GaInAsSb on InAs at +1% strain, cation first
functional: VASP (PBE)
remark: positive if it keeps its carrier in the second material
VB offset: -0.320 eV
CB offset: 0.152 eV

ZnGa2Sn2S8 in No. 81
functional: r²SCAN+rVV10
mean atomic volume: 23.2 A^3/atom

C15 CaIr2 in Fd-3m
functional: r²SCAN
mean atomic volume: 17.8 A^3/atom

LaRh in Cmcm, (010) surface
functional: r²SCAN
surface formation energy: 0.70 J m⁻²

Sr3Ga2O5Se in No. 123
functional: r²SCAN
total magnetic moment per atom: 0.00 μ_B/atom

La5Ni2Ir3 in No. 71, wavelength: 2000, thickness: 10
functional: r²SCAN+rVV10, for the best-conducting or the mean polarisation
lowest plasmon energy for the electric field along the most conductive direction or averaged over directions: 11.25 eV

CoIrCl6 in No. 22, (001) slab, without spin polarization
functional: r²SCAN+rVV10
IP: 7.17 eV

In3Te4 in R-3m
functional: r²SCAN+rVV10
ρ: 6.55 g/cc
energy above the convex hull of competing phases: 23 meV atom⁻¹
atomization energy per atom: 2.97 eV/atom
density of states at the Fermi level: 0.18 per eV per atom

Cu on Pd(100), at 300 K and 0.02 ML/s
functional: PBE hop and exchange barriers with kinetic Monte Carlo
atoms entering the seed layer via the exchange mechanism: 0.0 %

Y2MgOs in Fm-3m, (100) surface, another cut
functional: r²SCAN+rVV10
surface formation energy: 1.47 J m⁻²

Cs2ZnF4 in I4/mmm
functional: r²SCAN
ρ: 5.12 g/cc
energy above the convex hull of competing phases: -1 meV atom⁻¹
atomization energy per atom: 3.75 eV/atom

Si: silicon with 3 N added and 1 Si removed, in charge state +1, structure 58a7dc
functional: our DFT code (PBEsol)
E_rel (start = 0): -1.42 eV

ThOI2 in No. 160
functional: r²SCAN+rVV10
total magnetic moment per atom: 0.00 μ_B/atom

Au(111)-supported Au3Ag at 400 °C under a pressure of 10000 Pa
functional: RPBE
E_exch with layer 2 (minimum): -0.10 eV
E_a(O + H): 0.76 eV
barrier to reaction between OH and H: 0.33 eV

CsSi3P3 in No. 10
functional: HSE
theoretical E_g^dir: 1.97 eV

Si–CH2–Si dimer with H2N on the left Si atom and H on the right
functional: r²SCAN ΔSCF with a full core hole
Si 2p core-level shift of the left atom: 0.84 eV
Si 2p core-level shift of the right atom: 0.53 eV